First-principles data

Q: What does r2SCAN give for the Ba-Au-In compound Ba3Au2In [P4/mmm]?
A: The In 5p electron count per atom (filled states) is 2.7 and the DOS-weighted average of E − EF over occupied In 5p states is -0.92 eV.

Task: estimate the r2SCAN result for ordered Y4Sn2.5Ge0.5 [I-4].
Answer: Ge 4s electron count per atom (filled states) 1.4, DOS-weighted average of E − EF over occupied Ge 4s states -8.40 eV, Ge 4p electron count per atom (filled states) 3.3 and DOS-weighted average of E − EF over occupied Ge 4p states -2.14 eV

Q: What does r2SCAN give for bismuth tin oxide (Bi12SnO20) [I23]?
A: The Bi 6s electron count per atom (filled states) is 1.7, the occupied Bi 6s band center relative to the valence band maximum is -8.10 eV, the Bi 6p electron count per atom (filled states) is 1.4, the occupied Bi 6p band center relative to the valence band maximum is -3.33 eV, the Sn 5s electron count per atom (filled states) is 0.7 and the occupied Sn 5s band center relative to the valence band maximum is -5.92 eV.

Q: What does r²SCAN+U+rVV10 give for manganese tin fluoride (MnSnF4) [C2]?
A: The F 2p electron count per atom (filled states) is 5.7 and the occupied F 2p band center relative to the valence band maximum is -4.47 eV.